First-principles data

PBEsol predicts that the (11-20) surface of Ag (#166) (5.7 Å thick layer) has a mean distance to the nearest neighbour of 2.759 Å, a distance between the film's outermost nuclei of 4.082 Å and a shortest distance between two atoms of 2.754 Å.
PET-MAD-S 1.6+D3(BJ) (machine-learned potential) gives indium substituting for cadmium (site 1 of 5) in Cd5HgS6 (#6) (sublattice concentration 1/10) a substitution energy of 0.27 eV.
revPBE predicts that the (11-20) surface of wurtzite BN (10.2 Å thick layer) (remark: doubtful: it includes the strain energy of another functional's geometry) has a surface energy of 2.00 J/m².
PBE predicts that PtNiCu6 (P4/mmm) (remark: doubtful) has a density of states within about 0.4 eV of the Fermi level of 0.520 states/eV per atom.
PBE predicts that Pb substituting for In in Cu2InGaO4 (P-3m1) (1 in 4) (remark: doubtful) has a net spin moment of the cell of 0.065 μB and a largest spin moment on one atom of 0.023 μB.
LDA predicts that a (110) film of Li (around 7 Å in thickness) has a work function of 2.74 eV.
PET-MAD-S 1.6 (machine-learned potential) gives ZnSnAsSb (R3m) a lowest optical phonon at the zone centre (negative if imaginary) of 42.23 cm⁻¹.
PBE predicts that a neutral vacancy on the sulfur sublattice in Be4Se3S (#215) (64-atom host supercell, chemical potentials taken from the elemental phases) has a formation energy of 5.19 eV.
MACE-MPA-0+D3(BJ) (machine-learned potential) predicts that a neutral Cd-on-Ca antisite in CaCdO2 (P4/mmm) (32-atom cell, from the pure elements) has a formation energy of 4.12 eV.
rev-vdW-DF2 gives Mn8Ru4SiGe3 (#215) (remark: doubtful: it includes the strain energy of another functional's geometry) a formation energy of -0.21 eV per atom.
LDA gives a sheet of Sn2SeS3 an electron affinity of 5.56 eV.
PBE+D3(BJ) predicts that Ca2FeO3Cl (#129) has a net magnetic moment of 0.60 μB per atom.
Measurements on CoFe (wairauite, Pm-3m) find a density of 8.2 g/cm³. PBE predicts that CoFe (#187) (remark: doubtful) has a lattice constant a of 2.455 Å, a lattice constant c of 3.916 Å, a density of 9.329 g/cm³, a mean distance to the nearest neighbour of 2.417 Å and a shortest distance between two atoms of 2.417 Å.
PET-MAD-S 1.6 (machine-learned potential) predicts that a neutral vacancy on the copper sublattice (next to 3 P) in Cu3P (#165) (P-rich case, periodic cell with 24 atoms) has a formation energy of 0.00 eV.
LDA predicts that C substituting for N (site 1 of 2) in Ga5N2P2As (Cm) (1 in 6) has a density of states within about 0.4 eV of the Fermi level of 0.089 states/eV per atom.
HSE06 predicts that the (010) surface of mohite (Cu2SnS3) (11.4 Å thick layer) has a calculated smallest direct gap of 0.972 eV.
PBE+D3(BJ) gives the (11-20) surface of InGaNAs (#160) (7.4 Å thick layer) (remark: doubtful: it includes the strain energy of another functional's geometry) a surface energy of 0.17 J/m².
r2SCAN+SOC predicts that a (010) film of PtNiGe2 (≈11-Å-thick layer with the outermost Ge substituted by Al, indices in the ordered crystal's lattice basis) (remark: doubtful) has a density of states within about 0.2 eV of the Fermi level of 0.410 states/eV per atom.
PBE predicts that the (100) surface of YPt2Si2 (#129) (4.2 Å thick layer) has a work function of 4.31 eV.
PBEsol predicts that Hg2As3I (C2/c) has a calculated band gap of 0.58 eV.
MACE-MPA-0 (machine-learned potential) predicts that the (10-11) surface of NiAl (#191) (10.5 Å thick layer) has a surface energy of 2.02 J/m².
PBEsol predicts that the (10-10) surface of Y2In (#194) (18.5 Å thick layer) has a work function of 3.55 eV.
PBE predicts that the (001) surface of KNaTe (#62) (18.8 Å thick layer) has an electron affinity of 1.75 eV.
LDA predicts that a sheet of MoSeTe (#160) (layer count 3) (remark: doubtful) has an ionization potential of 5.42 eV.